Simulation summary

With HSE06 on r²SCAN geometries, we obtain for an In atom (neighbours O at 2.06, 2.11, 2.13, 2.13 and 2.15 Å; nearest metal Ga at 3.10 Å; 2.54 Å from the defect) at an O vacancy (charge +1; the missing O was bonded to 3 In and 1 Ga; nearest metals In at 2.0 Å, In at 2.3 Å, In at 2.5 Å, Ga at 2.7 Å and Zn at 3.5 Å) in low-density amorphous InGaZnO4 (4.75 g/cm³) (remark: a learned potential made the glass; this form is never the stable one in HSE06) a net s spin on the atom (in its PAW sphere) of 0.002 electrons, a net p spin on the atom (in its PAW sphere) of 0.001 electrons and a net d spin on the atom (in its PAW sphere) of 0.001 electrons.